DFT results

Compound	Space group	System	Method	Result
zinc silicate-IV	-	arsenic-for-silicon substitution	the study of a defect (r2SCAN, against HSE06's band edges, with one trapped carrier's self-interaction removed)	formation energy of the defect with the Fermi level at mid-gap, under growth conditions that favour it -0.11 eV
BeZnSi2As4	#82	gold-for-zinc substitution	the study of a defect (r2SCAN, against HSE06's band edges)	formation energy of the defect with the Fermi level at mid-gap, under growth conditions that favour it 0.76 eV; ΔHf of the defect at EF = E_VBM + Eg/2 on its energetically preferred site, in its most favorable growth limit 0.76 eV
Si2BAs	#122	interstitial zinc	the study of a defect (r2SCAN, against HSE06's band edges)	formation energy of the defect with the Fermi level at mid-gap, under growth conditions that favour it 3.61 eV; energy to form the interstitial from its elemental reservoir at a mid-gap Fermi level 2.99 eV
zinc blende gallium nitride	-	interstitial sodium	the study of a defect (r2SCAN, against HSE06's band edges)	formation energy of the defect with the Fermi level at mid-gap, under growth conditions that favour it 3.88 eV; energy to form the interstitial from its elemental reservoir at a mid-gap Fermi level 3.71 eV
BaSiO3	R-3m	Pt on Si's site	the study of a defect (r2SCAN, against HSE06's band edges, with one trapped carrier's self-interaction removed)	formation energy of the defect with the Fermi level at mid-gap, under growth conditions that favour it -0.97 eV
Ru2SeS3	#4	rhodium-for-ruthenium substitution	the study of a defect (r2SCAN, against HSE06's band edges)	formation energy of the defect with the Fermi level at mid-gap, under growth conditions that favour it -0.65 eV; ΔHf of the defect at EF = E_VBM + Eg/2 on its energetically preferred site, in its most favorable growth limit -0.65 eV
Li2TaNbO6	#146	lithium self-interstitial	the study of a defect (r2SCAN, against HSE06's band edges, with one trapped carrier's self-interaction removed)	formation energy of the defect with the Fermi level at mid-gap, under growth conditions that favour it -0.59 eV; energy to form the interstitial from its elemental reservoir at a mid-gap Fermi level -2.34 eV
Ag3Cu3P2S8	P1	Co on Ag's site	the study of a defect (r2SCAN, against HSE06's band edges)	formation energy of the defect with the Fermi level at mid-gap, under growth conditions that favour it 0.90 eV
BeSnAsP	#9	lithium-for-beryllium substitution	the study of a defect (r2SCAN, against HSE06's band edges)	formation energy of the defect with the Fermi level at mid-gap, under growth conditions that favour it 0.80 eV
BaGaF5	P212121	Zn on Ga's site	the study of a defect (r2SCAN+rVV10, against HSE06's band edges, with one trapped carrier's self-interaction removed)	formation energy of the defect with the Fermi level at mid-gap, under growth conditions that favour it -0.91 eV
Cu2MoO4	#70	phosphorus-for-molybdenum substitution	the study of a defect (r2SCAN, against HSE06's band edges)	formation energy of the defect with the Fermi level at mid-gap, under growth conditions that favour it 0.13 eV
Cd2OSe	#122	interstitial aluminum	the study of a defect (r2SCAN, against HSE06's band edges)	formation energy of the defect with the Fermi level at mid-gap, under growth conditions that favour it 1.02 eV; energy to form the interstitial from its elemental reservoir at a mid-gap Fermi level -3.52 eV